Crystal	Symmetry	Method	Result
Zr2Hg	I4/mmm	r²SCAN	magnetization M 0.00 μB/atom
Th4CN3	I4/mmm	r²SCAN	shear modulus 91 GPa; Young's modulus (Y) 233 GPa